| Crystal | Space group | Case | Functional | ΔHf [eV per atom] | measured |
|---|---|---|---|---|---|
| F3La4Sb3 | R-3m | - | r²SCAN+rVV10 | -2.6 | - |
| CaNa4O12P3Sc | R3c | - | DFT (r2SCAN) | -2.8 | - |
| B6Ni20Sn2V | Fm-3m | - | DFT (r2SCAN) | -0.3 | - |
| AuHgRe2Ti3 | Cmmm | - | DFT (r2SCAN) | -0.4 | - |
| aluminum tetraoxycarbide | Cc | - | DFT (r2SCAN) | -2.5 | Al4CO4 (phase not stated): formation enthalpy -557.8 kcal/mol (298 K, critically assessed value) |
| Ba2MnO3 | Pnma | - | r²SCAN+U | -2.6 | - |
| potassium hexafluoroosmate(V) | R-3 | - | r²SCAN+rVV10 | -2.4 | - |
| I10La6Pt | P-1 | - | r²SCAN+rVV10 | -1.5 | - |
| MgPb4Se5 | C2/m | - | r²SCAN+rVV10 | -0.8 | - |
| Al18F2Mg5Na2O32 | C2/m | - | DFT (r2SCAN) | -3.2 | - |
| NbMo2O8 | Cm | - | r²SCAN+rVV10 | -2.3 | - |
| AgRa6S5 | Cmcm | - | r²SCAN+rVV10 | -1.9 | - |
| bismuth monoxide | C2/m | - | r²SCAN+rVV10 | -0.8 | BiO (phase not stated): formation enthalpy -49.5 kcal/mol (298 K) |
| AcCsO2 | P6_3/mmc | - | r²SCAN+rVV10 | -2.8 | - |
| ordered Zr0.5Ti0.5O2 | P2 | - | DFT (r2SCAN) | -3.5 | ZrTiO4 (Pbcn): formation enthalpy -2024.1 kJ/mol (298 K) |
| Lu3O24SiTaV7 | P1 | - | hybrid DFT (HSE06) | -2.8 | - |
| Ba2IrNiO6 | P3m1 | - | r²SCAN+U | -2.0 | - |
| Al6Cu6Y | Immm | - | DFT (r2SCAN) | -0.4 | - |
| N10O6Re4Si5Zn3 | R3m | spin polarisation off | DFT (r2SCAN) | -1.1 | - |
| BaCd2GeHgS6 | Cc | - | hybrid DFT (HSE06) | -0.9 | - |
| AlCs4NbSb4 | I222 | - | r²SCAN+rVV10 | -0.5 | - |
| N4Na | I4_1/amd | - | r²SCAN+rVV10 | -0.1 | - |
| NbO3Ra | Pm-3m | - | DFT (r2SCAN) | -3.0 | - |
| Sr2ZrGe4O12 | P4/nbm | - | DFT (r2SCAN) | -2.4 | - |
| Y9Al | Cmmm | - | DFT (r2SCAN) | -0.1 | - |
| BaO6Te2 | Cmcm | - | DFT (r2SCAN) | -1.7 | - |
| NbW2SeS4Cl | R3m | - | r²SCAN+rVV10 | -1.0 | - |
| Zr5Si4 | P41212 | - | DFT (r2SCAN) | -1.0 | formation enthalpy -195.3 kcal/mol (298 K) |
| KSc21Te32 | P2/m | - | r²SCAN+rVV10 | -1.4 | - |
| AlH6Mg3NO12Si3 | P2_1 | - | hybrid DFT (HSE06) | -2.3 | - |
| AlNaNi2O6 | P2/m | - | r²SCAN+U+rVV10 | -1.6 | - |
| Mo2Te3 | P2_1/m | - | rev-vdW-DF2 | -0.1 | - |